With RPBE, we obtain for cubic perovskite EuTiO3 an E_form of -2.94 eV atom⁻¹.